TiSnNbO6 in P-31c / r2SCAN+U / states at Fermi level with spin-orbit coupling: 0.20 per eV per atom
Ca2Cu4AgGa3 in P-4m2 / r²SCAN / mean Bader basin volume (Ca): 14.0 Å³ / mean Bader basin volume (Cu): 17.7 Å³ / mean Bader basin volume (Ag): 21.4 Å³ / mean Bader basin volume (Ga): 19.4 Å³
Sc3Hf4ZrN8 in R-3m / r²SCAN / daylight through a 10 nm film: 84 % / width of hyperbolic range: 0.00 eV / mean interband ε2 from 800 to 2500 nm: 6.8
VW5Cr4 in P4/mmm / r²SCAN / states at the Fermi level: 0.53 per eV per atom
ZnVSF5 in P-1 / r2SCAN+U / nearest neighbours (V–F): 1.83 Å / nearest neighbours (Zn–F): 1.96 Å / nearest neighbours (S–S): 1.99 Å
C12H12N2O8U in P-1 / r2SCAN+rVV10 / calculated least direct gap with spin-orbit coupling: 2.45 eV
BaIn2Sn2 in I4/mmm / r²SCAN / mean Bader charge (Ba): 1.29 e / mean Bader charge (In): -0.14 e / mean Bader charge (Sn): -0.51 e
Sm3RuO7 in Amm2 / HSE (remark: 4f levels left out) / calculated least direct gap: 2.60 eV
La4Ge2Bi in I-42d / r²SCAN / bulk modulus: 48 GPa
Fe3Sn2S2 in R-3m / r²SCAN / states at the Fermi level: 0.45 per eV per atom
SrNp4O12 in C2/m / r²SCAN / calculated band gap with spin-orbit coupling: 0.00 eV
CaYNi8C2 in P6/mmm / r²SCAN (remark: metallic, and in good metals electrons carry most of the heat) / bulk over shear modulus: 2.78 / longitudinal sound speed: 5.86 km/s / transverse sound speed: 2.89 km/s / mean sound speed: 3.24 km/s / Debye temperature: 423 K / minimum lattice thermal conductivity: 1.2 W/(m K)
BaYPdSe3 in Pnma / r2SCAN+rVV10 / calculated band gap: 0.00 eV
CaAg3Sn3 in R-3 / r²SCAN / calculated band gap with spin-orbit coupling: 0.00 eV
Y2PdZn4Ga3 in P-4m2 / r²SCAN / mean Bader basin volume (Y): 16.6 Å³ / mean Bader basin volume (Pd): 21.4 Å³ / mean Bader basin volume (Zn): 16.6 Å³ / mean Bader basin volume (Ga): 19.5 Å³
Cu2HfTeSeS in C2/m / r²SCAN / calculated band gap: 0.52 eV
Nb3MoRu in Cmcm / r²SCAN / resistivity times mean free path along worst axis: 17.0 ×10⁻¹⁶ Ω m²
YCoGe3 in Cmmm / r²SCAN / permittivity at 633 nm (ε1): 8.8 / permittivity at 633 nm (ε2): 17
Mn5Pt6Cu in Immm / r²SCAN / electrons per atom (filled shells, Mn 3d): 5.5 / band centre from the Fermi level (filled shells, Mn 3d): -3.24 eV / electrons per atom (filled shells, Pt 5d): 9.1 / band centre from the Fermi level (filled shells, Pt 5d): -3.50 eV / electrons per atom (filled shells, Cu 3d): 9.7 / band centre from the Fermi level (filled shells, Cu 3d): -2.43 eV
Sc6PtGa2 in Immm / r²SCAN / electrons per atom (filled shells, Sc 3d): 1.8 / band centre from the Fermi level (filled shells, Sc 3d): -1.20 eV / electrons per atom (filled shells, Pt 5d): 8.9 / band centre from the Fermi level (filled shells, Pt 5d): -3.55 eV / electrons per atom (filled shells, Ga 4s): 1.2 / band centre from the Fermi level (filled shells, Ga 4s): -6.33 eV
TlBiCdF6 in P-31c / r²SCAN / volume: 20.0 Å³/atom
LiSrB3S6 in Cc / r²SCAN / electron effective mass: 4.00 m_e
Y2(SO4)3 in Pbcn / HSE / calculated least direct gap: 7.74 eV / calculated band gap with spin-orbit coupling: 7.74 eV
Mg5Zn4 in C2/m / r²SCAN / plasma frequency: 6.53 eV / rms Fermi velocity: 9.75 ×10⁵ m/s / resistivity times mean free path: 11.9 ×10⁻¹⁶ Ω m² / lowest plasma frequency: 5.43 eV / highest plasma frequency: 7.14 eV / resistivity times mean free path along best axis: 10.5 ×10⁻¹⁶ Ω m²